DFT results

* HfZrTiS6 (P312): r2SCAN+D3(BJ) hole eff. mass (directional harmonic avg.) 0.686 m_0
* MgZnSb2O7 (C2): r2SCAN+D3(BJ)-ATM (remark: doubtful) hole eff. mass (directional harmonic avg.) 3.516 m_0
* Rb2Cd2OSe2 (C2/m): PBEsol hole eff. mass (directional harmonic avg.) 0.537 m_0, isotropic shear modulus μ (Hill approximation) 13.90 GPa, VRH-averaged elastic modulus E 35.34 GPa, Voigt-Reuss-Hill Poisson ratio ν_VRH 0.271, longitudinal sound speed in the polycrystalline material 2.945 km s⁻¹, transverse acoustic velocity vT in polycrystalline form 1.649 km s⁻¹
* FrLiHgS2 (I-4m2): r2SCAN+D3(BJ) hole eff. mass (directional harmonic avg.) 0.588 m_0
* SrCaO2 (R-3m): AM05 hole eff. mass (directional harmonic avg.) 0.812 m_0, isotropic shear modulus μ (Hill approximation) 67.86 GPa, VRH-averaged elastic modulus E 166.2 GPa, elastic modulus C11 187.9 GPa, elastic modulus C12 56.70 GPa
* Mg4TaPN6 (Cm): LAK hole eff. mass (directional harmonic avg.) 1.690 m_0
* In3Al2P5 (I-4m2): TASK hole eff. mass (directional harmonic avg.) 0.315 m_0
* InBiV2O8 (I-4m2): r2SCAN+D3(BJ)-ATM hole eff. mass (directional harmonic avg.) 1.340 m_0, maximum phonon frequency at Γ (simulation cell) 912.4 1/cm
* Ca2SnSe3 (P-3m1): PBEsol hole eff. mass (directional harmonic avg.) 0.332 m_0, isotropic shear modulus μ (Hill approximation) 31.53 GPa, VRH-averaged elastic modulus E 78.88 GPa, elastic modulus C11 89.91 GPa, elastic modulus C12 27.12 GPa
* Rb2NaInI4 (P2/m): LDA (remark: doubtful) hole eff. mass (directional harmonic avg.) 1.026 m_0
* Bi2STeF2 (P3m1): r2SCAN+D3(BJ) hole eff. mass (directional harmonic avg.) 0.651 m_0
* Sr2Al2O5 (C2/m): PBEsol (remark: doubtful) hole eff. mass (directional harmonic avg.) 2.127 m_0